Compound  Symmetry  System  Theory  Remark  Result
gas-phase dissociative ionization e⁻ + tBuNHNH2 → NHtBu⁺ (rearranged) + NH2 + 2 e⁻  -  parent molecule: tert-butylhydrazine  ωB97M-V//ωB97X-D3(BJ)  -  thermodynamic energy threshold E_thr at 0 K 7.65 eV
gas-phase abstraction Co(tmeda)Cl2 + H → Co(CH3N(CH3)CH2CHN(CH3)CH3)Cl2 + H2  -  tmeda: tetramethylethylenediamine  ωB97X-D3(BJ)  spin-contaminated  q_Co (Hirshfeld, product 1) 0.24 e
excess fluorine atom in a-Ti42Si8N50  -  in one simulation cell, at the energetically most favorable site, 2.03, 2.10 and 2.36 Å from neighboring Ti atoms  r2SCAN  a most stable site has a host atom moved to another place, and a lower one may have been missed; a learned potential made the glass  Bader charge on F -0.81 e; approximate V̄_F per atom 7.5 Å^3; largest displacement of any host atom (here N) 2.88 Å
Ga2O3 (amorphous)  -  O atom (bonded to 3 Ga at 1.85 to 1.90 Å) (the lower in coupling of 2 such), non-defective cell, melt-quench realization 1  LAK on r2SCAN geometries  such values missed their lab check; a learned potential made the glass  ¹⁷O NMR quadrupolar coupling parameter C_Q 4.74 MHz
Rb–Tc pair (neutral atoms, isolated)  -  lowest unrestricted SCF solution located  scalar-relativistic r2SCAN  -  total spin squared ⟨S²⟩ at an interatomic distance of 1.4 Å 2.01; total spin squared ⟨S²⟩ at an interatomic distance of 1.5 Å 2.01; total spin squared ⟨S²⟩ at an interatomic distance of 1.6 Å 1.00; total spin squared ⟨S²⟩ at an interatomic distance of 1.8 Å 1.00; total spin squared ⟨S²⟩ at an interatomic distance of 2 Å 2.19; total spin squared ⟨S²⟩ at an interatomic distance of 2.2 Å 6.05
ZrAl  Cmcm  randomly placed Zr atoms on Al sites, 6.2 per 100 lattice sites, or 12% of the Al sites  PBEsol  -  minimum interatomic distance r_min for Al-Al pairs 2.58 Å; d_min(Al–Zr) 2.76 Å; minimum interatomic distance r_min for Zr-Zr pairs 2.80 Å
polar orthorhombic (Pca21) ZrO2 with Y on 12.5% of the cation sites and F on 6.25% of the anion sites  -  stress-free, one quasi-random Zr28Y4O60F4 cell, uniform polarization reversal with the polar and spacer layers swapping roles  r2SCAN+rVV10  not checked against measurements  switching barrier Eb 78.2 meV per formula unit; energy difference between the reversed and initial states at fixed dopant positions 63.8 meV per formula unit; half of the polarisation reversal 2P_s along the c-axis 48.5 μC cm⁻²
bare tungsten(110)  -  reaction Ta(NMe2)5 → Ta(NMe2)4* + NMe2* (Ta(NMe2)5 = pentakis(dimethylamido)tantalum) at a full inhibitor layer of acetic acid (bound by AcOH → C2H3O2* + ½ H2; 7.4 per nm²), A = 1.48 nm², P = 10 Pa  transition-state theory on optB88-vdW//r2SCAN+rVV10  not checked against measurements; a surface atom is drawn up, over an unknown barrier; from a constrained structure, not a true saddle; the inhibitors move aside, over an unknown barrier; with estimated vibrations  activation energy of the reaction from the adsorbed state, from the local Arrhenius slope at 250 °C 7.36 eV; log10(k/s⁻¹) from the adsorbed state at 250 °C -61.3; log10 of the reactive sticking coefficient at 250 °C -74.0
fragmentation of adsorbed SiCl3CH3 into CH3 and SiCl3 adspecies on Si-terminated t-MoSi2(112)  -  -  optB88-vdW//rev-vdW-DF2  not checked against measurements  reaction energy with each species adsorbed separately -1.08 eV
clean RuAl(110)  -  surface Ru atom (bonded to 6 Al and 4 Ru, and to Al of the adsorbate; level with the adsorbate-free surface's top heavy atom) beside intact adsorbed AlHMe2, surface coverage 1.00 nm⁻²  r2SCAN on r2SCAN+rVV10 geometries  partly dissociated, with a bond stretched by over 18%; at best metastable, as a reacted form is lower  Q_Bader of Ru (ground state) -2.01 e; Bader charge on Ru in the core-hole state, including the charge of the hole -1.79 e
Si(100) 2×1 with both atoms of every dimer bearing one H  -  etch step (*Si)2SiF2 + F2(g) → (*Si)SiF3 + *SiF (F2 breaking the Si-Si back bond; once the site has reacted with 1 HF), 1.18 nm² slab cell  RPBE//r2SCAN+rVV10  not checked against measurements  reaction energy referenced to the separated reactants -6.77 eV
gas-phase dissociation SiMe2(NHSiMe3) → SiMe(NHSiMe3) + CH3  -  -  r2SCAN-D4//ωB97X-D3(BJ)  not checked against measurements  BDE at 0 K 2.23 eV
AlCl3 adsorbed on H-terminated Ge(110), with one H on each top Ge atom  -  intact molecule, surface coverage 0.74 nm^-2  HSE06-D3//r2SCAN+rVV10  not checked against measurements; counts from the monomer, though the vapour can be largely dimers  adsorption energy (negative if bound) -0.91 eV
B–La pair (neutral atoms, isolated)  -  lowest-lying electronic state obtained  scalar-relativistic r2SCAN  -  HOMO eigenvalue at an interatomic distance of 0.45 Å -3.11 eV; HOMO eigenvalue at an interatomic distance of 0.5 Å -3.02 eV; HOMO eigenvalue at an interatomic distance of 0.6 Å -2.93 eV; HOMO eigenvalue at an interatomic distance of 0.7 Å -2.67 eV; HOMO eigenvalue at an interatomic distance of 0.8 Å -3.32 eV; HOMO eigenvalue at an interatomic distance of 0.9 Å -3.83 eV
free-standing 2H-WSe2 monolayer containing C_Se next to V_Se in the opposite Se sublayer  -  -  HSE06  not checked against measurements  Eb (positive means attraction) for neutral defects 1.31 eV
wurtzite AlN co-doped with 12.5% Mg and 12.5% Zr on the cation sublattice, with the dopants forming complete columns along the c axis  -  Al36Mg6Zr6N48 supercell, zero stress  HSE06  the same calculation in r2SCAN+rVV10 missed its lab check  ε∞ perpendicular to c 4.55; high-frequency relative permittivity ε∞ along c 4.73
aqueous cleavage of the Sn-O bond of Sn(OH)3-OIn(OH)2(H2O) (a cluster model of an oxide of In, Ga, Zn or Sn, such as IGZO or ITO) by HCl  -  pathway with the new ligand coordinating to the metal first, 3 additional explicit waters, preformed etchant complex at 1 mol/L  ωB97M-V/SMD//B3LYP-D4  this method missed its lab check; the metal has fewer neighbors than in many solids, so may react far more easily than its film; the metal may hold too few waters; ωB97M-V's barriers on metals are below measured ones; forms with a further bridge, which can be much lower, were left out  largest free energy barrier at 25 °C measured from the reactants or any preceding minimum 63.5 kJ mol⁻¹; base-10 logarithm of the per-bond Eyring rate in s⁻¹ at 25 °C and a pre-associated etchant concentration of 1 mol L⁻¹ 1.7
reaction HF + Si(OH)3(N(SiH3)2) → SiF(OH)3 + SiH3(NHSiH3) in aqueous solution  -  undissociated solutes at 1 mol L⁻¹ in pure water, no explicit solvent molecules  PBE0-D3(BJ)/SMD//B3LYP-D4  checked against only a few measurements; the continuum hydrates HF too weakly  ΔG of reaction (25 °C) -70.1 kJ mol⁻¹
amorphous In-Ga-Zn oxide (In:Ga:Zn = 4:1:1)  -  O atom (bonded to 2 Ga and 1 Zn; 2.48 Å from the defect) at an O vacancy holding one H (charge -1; as H on metal; the missing O was bonded to 1 In and 2 Ga; nearest metals Zn at 1.7 Å, In at 1.8 Å, In at 2.3 Å, In at 2.4 Å and Ga at 3.5 Å)  r2SCAN  not checked against measurements; a learned potential made the glass; metals trap two of the electrons, and in HSE06 such forms are almost never as stable as charge +1; without the cell's charged background, about 0.2 eV higher per unit of positive charge; with the core hole its sign may differ  initial-state contribution to the O 1s binding energy shift from the average over O atoms in the defect-free film 0.14 eV; change in the atom's initial-state O 1s binding energy on introducing the defect -0.14 eV
amorphous InGaZnO4  -  In atom (bonded to 5 O; to 6 O without the defect; 2.94 Å from the defect) at interstitial H (charge -1; as a hydroxyl; nearest metals Ga at 2.2 Å, Zn at 2.4 Å, Ga at 2.4 Å, In at 2.9 Å and Ga at 3.0 Å)  r2SCAN  not checked against measurements; a learned potential made the glass; metals trap two of the electrons, and in HSE06 such forms are almost never as stable as charge +1; includes a lasting rearrangement of the glass; without the cell's charged background, about 0.2 eV higher per unit of positive charge; with the core hole its sign may differ  initial-state contribution to the In 1s binding energy shift from the average over In atoms in the defect-free film 0.40 eV; change in the atom's initial-state In 1s binding energy on introducing the defect 0.55 eV
NiCl2(10-14) surface  -  reaction Ni* + Cl* + H2O(g) → Ni(OH)* + HCl(g) at a top Ni atom (originally bonded to 5 Cl), 1.44 nm² slab cell  RPBE//r2SCAN+rVV10  not checked against measurements  reaction energy of the ligand's uptake 0.37 eV
Ru substituting for one Al atom in the top layer of Al/Co-terminated CoAl(110)  -  -  rev-vdW-DF2  magnetic, but relaxed without spin  h_Ru above the clean-surface top atomic plane -0.10 Å; displacement Δr of Ru from its nominal lattice site 0.10 Å; Ru–Co nearest-neighbour distance 2.44 Å; Ru–Al nearest-neighbour distance 2.79 Å; Bader charge on Ru -0.46 e; largest atomic displacement in the host lattice 0.07 Å
Ta atom occupying an W site in amorphous W2N  -  site-averaged  RPBE on r2SCAN geometries  not checked against measurements; a learned potential made the glass; sites were chosen for an easy hop of the host's atom  binding energy with an adjacent tungsten vacancy, positive when binding is favorable 0.09 eV; vacancy-hop activation energy relative to W self-diffusion (migration barrier difference minus binding energy) -0.62 eV
(101) surface of α-cristobalite SiO2 with a single-silanol density of 4.9 nm⁻²  -  surface O atom (bonded to Si, and to In of the adsorbate; 0.3 Å below the adsorbate-free surface's top heavy atom) beside reacted InMe2(OiPr) (turned into C5H14InO (with H from the slab, on O)), surface coverage 0.61 nm⁻²  r2SCAN+rVV10  other products may be lower  bond distance R(O–Si) 1.57 Å; distance from surface O to the bonded In atom of the adsorbate 2.06 Å
halite-type GaN with erbium replacing 4.17% of the host cations  -  fully relaxed Ga46Er2N48 supercell, one special quasi-random structure  r2SCAN+rVV10  -  volume per cation 19.11 Å^3
outward migration of boron at the Co/Si-terminated (100) surface of CoSi  -  1.3 B/nm², subsurface (≤ 2.15 Å deep) → surface, most stable site of each  r2SCAN+rVV10 on rescaled rev-vdW-DF2 geometries  not checked against measurements; the slab may have a lower magnetic state; a host atom moved far off its site; metastable, as a structure with a displaced host atom lies lower  overall energy barrier without zero-point correction 0.26 eV
ZrO2:(Gd,Nb) in the polar Pca2₁ phase, on 6.25% and 6.25% of cation sites respectively  -  at zero stress, one Zr28Gd2Nb2O64 SQS realization, spatially uniform switching, roles of polar and spacer layers exchanged  LDA  the same calculation in r2SCAN+rVV10 missed its lab check; real films switch at far lower fields  forward intrinsic coercive field (maximum-slope estimate from the switching path) 8.4 MV/cm; ideal coercive field from the steepest point of the switching energy profile, backward 9.6 MV/cm
α-GaN  -  boron-on-nitrogen substitution (B_N), under the most favourable growth conditions for the dopant, Δμ_B = -1.45 eV and Δμ_N = -1.3 eV relative to the elemental phases  r2SCAN with HSE06 band edges  an unsure finite-size correction; not checked against measurements  E_f(q = +4, EF = E_VBM) 0.71 eV
reaction MoHCp(CO)3* → MoH(cyclo[CCHCHCHCH])(CO)3* + H* on Mo(110)  -  -  r2SCAN+rVV10//rev-vdW-DF2  the same calculation in rev-vdW-DF2 missed its lab check; a much lower path may exist; it probably has a faster way to split  activation energy from the adsorbed reactant 1.82 eV; Ea,app (from the gas-phase reactant) -4.16 eV
the 180° domain wall on (10-10) in wurtzite Al0.833Ca0.083Si0.083N  -  the zigzag inversion boundary IDB*, one random arrangement of 216 sites  r2SCAN+rVV10  -  ⟨d(Al)⟩ in the domain interior 1.902 Å; ⟨d(Ca)⟩ in the domain interior 2.223 Å; ⟨d(Si)⟩ in the domain interior 1.790 Å; average bond length of Al at the domain wall 1.893 Å; average bond length of Ca at the domain wall 2.252 Å; average bond length of Si at the domain wall 1.789 Å
near-interface regular Si–O bond, a-HfO2 on a-SiO2  -  1.3 Å into the amorphous SiO2 from interface 1, total charge 0, reaction: Si-O + a free H atom → Si• + H-O  HISS  one path at one site in one model; the bonds that change differ from those named; the path may cross electronic states; an end point may not be fully relaxed; more than one step, with one saddle converged; not checked against measurements  energy of the transition state relative to the neutral site alone and a free H atom 2.25 eV
half-slipped configuration for 1/6[11-2] slip on (111) in a random fcc Cu0.833Ga0.167 alloy  -  no solute redistribution  r2SCAN  rough  expansion perpendicular to the fault plane 0.05 Å